When a defect pair of Ti incorporated on the Zr sublattice and Sc incorporated on the Zr sublattice in baddeleyite (ZrO2) (charge 0, spin 1/2, about C1 symmetry, nucleus: Zr with 7 O at 2.04 to 2.26 Å, 2.18 Å from the atom with the most spin) is calculated with DD-PBE0 on HSE06 geometries (remark: a lower, rearranged state exists; the isotropic part is numerically unsure by about 3 MHz; the isotropic part lacks core polarization), the a_iso(⁹¹Zr) is 10.0 MHz.